[HSE06 hybrid DFT] BiSn5Cu5Au [No. 1], neutral missing Sn atom (v_{Sn}) (site 1 of 5), 24 atoms per supercell: D(E) averaged from about 0.4 eV below to about 0.4 eV above EF = 0.317 states/eV per atom
[optB88-vdW] Ti2Ni [Fd-3m], In substituting for Ti (6-fold site), 1 in 16: D(E) averaged from about 0.4 eV below to about 0.4 eV above EF = 1.425 states/eV per atom
[HSE06 hybrid DFT] L12 Ru3Nb, Al substituting for Ru (Al_{Ru}), 1 of 24 replaced: D(E) averaged from about 0.4 eV below to about 0.4 eV above EF = 0.792 states/eV per atom
[r2SCAN meta-GGA] MgCu4In [F-43m], Zn substituting for In, 1 in 4: D(E) averaged from about 0.4 eV below to about 0.4 eV above EF = 0.385 states/eV per atom
[MS-B86bl] Sn4SeS4 [No. 87]: D(E) averaged from about 0.4 eV below to about 0.4 eV above EF = 0.382 states/eV per atom
[r2SCAN meta-GGA] Nb2Hf2CN3 [No. 123], neutral missing Nb atom (v_{Nb}), 32 atoms per supercell: D(E) averaged from about 0.4 eV below to about 0.4 eV above EF = 0.326 states/eV per atom
[r2SCAN+rVV10] Sn2Ge3 [No. 15], In substituting for Sn (In_{Sn}) (next to 4 Ge), 1 of 12 replaced: D(E) averaged from about 0.4 eV below to about 0.4 eV above EF = 0.151 states/eV per atom
[HISS] ScInTe2 [R3m]: D(E) averaged from about 0.4 eV below to about 0.4 eV above EF = 0.136 states/eV per atom
[TASK] Ru7Ge2Si5 [No. 123]: D(E) averaged from about 0.4 eV below to about 0.4 eV above EF = 0.163 states/eV per atom
[MVS] AuAgBa2Sb2 [No. 187], Ge substituting for Sb (Ge_{Sb}) (next to 3 Ag), 1 of 8 replaced: D(E) averaged from about 0.4 eV below to about 0.4 eV above EF = 0.194 states/eV per atom
[MS0] Ir2La3 [No. 148], Sr substituting for La (Sr_{La}) (10-fold site), Sr doping level: 5.56%: D(E) averaged from about 0.4 eV below to about 0.4 eV above EF = 0.714 states/eV per atom
[DFT (PBEsol)] Ag2GeSiTe4 [Fmm2] (remark: doubtful: the average over energy may be far from the value at the Fermi level itself, and can even change the other way): D(E) averaged from about 0.4 eV below to about 0.4 eV above EF = 0.145 states/eV per atom